First-principles data

We ran DFT-r2SCAN on CrTi₂ in I4/mmm (-3% (001) biaxial strain) and found that its density of states within about 0.2 eV of the Fermi level is 1.595 states/eV per atom, its mean Fermi velocity is 2.507 10⁵ m/s, its energy relative to the unstrained cell is 23.07 meV/atom and its mean in-plane stress, positive in tension is -7.798 GPa.
When CdMn₃O₄ in Pmmm is calculated with DFT-PBEsol (remark: not the ground state), the density of states within about 0.2 eV of the Fermi level is 0.269 states/eV per atom, the spin polarisation near the Fermi level is 39.88 % and the largest spin moment on one atom is 4.426 μB.